{"compound": "SrSiF6", "space_group": "R-3, rhombohedral", "method": "r2SCAN meta-GGA", "modulus of rigidity [GPa]": 12.0, "Young's modulus E [GPa]": 28.2, "Poisson's ratio": 0.18, "crystal density [g/cm^3]": 3.48, "bulk modulus [GPa]": 13.6, "universal anisotropic index": 32}
{"compound": "CuK3Rb2As2", "space_group": "P6_3/mmc, hexagonal", "method": "r²SCAN+rVV10 shifted to the HSE06 gap", "refractive index in the long-wavelength limit": 2.43, "high-frequency dielectric constant": 5.88, "real part of the complex refractive index at 589 nm": 3.19, "static electronic birefringence": 0.463, "birefringence at a wavelength of 589 nm": 1.307, "absorption threshold for vertical transitions at α = 1 μm⁻¹ [eV]": 1.55}
{"compound": "RhRuZrSc", "space_group": "P4mm, tetragonal", "method": "r2SCAN meta-GGA", "minimum Zr–Ru interatomic distance [Å]": 2.78, "minimum Sc–Ru interatomic distance [Å]": 2.81, "minimum Zr–Rh interatomic distance [Å]": 2.82}
{"compound": "Rh2TaTi5", "space_group": "I4/mmm, tetragonal", "method": "r2SCAN meta-GGA", "main component Vzz of the EFG tensor at Ta [×10²¹ V/m²]": -15.8, "EFG asymmetry (Ta)": 0.10, "magnitude of e²qQ/h at the Ta site [MHz]": 1209, "highest ν_NQR(Ta) [MHz]": 259, "main component Vzz of the EFG tensor at Rh [×10²¹ V/m²]": 9.28, "EFG asymmetry (Rh)": 0.24}